1. HfSn$_{2}$O$_{6}$ (Pnnm): G0W0 with spin-orbit coupling calculated band gap 4.22 eV
2. Mg18Zn8MnO27 (R-3m): DFT-HSE06 calculated band gap 3.42 eV
3. AlSiCN (P3m1): r²SCANh calculated band gap 4.50 eV
4. NiCu3 (Pm-3m): DFT-r2SCAN calculated band gap 0.00 eV [measured: Cu0.75Ni0.25 (alloy, Fm-3m): band gap = 0 eV (metallic, no gap)]
5. NbMoBC (Cmcm): DFT-r2SCAN calculated band gap 0.00 eV
6. Cu$_{2}$ZnSnTe$_{2}$Se$_{2}$ (C2): r²SCAN+rVV10 calculated band gap 0.07 eV
7. Cr2UO6 (P-31m): r²SCAN+U calculated band gap 1.22 eV
8. Ag$_{2}$GaBO$_{4}$ (I$\bar{4}$): TASK calculated band gap 1.62 eV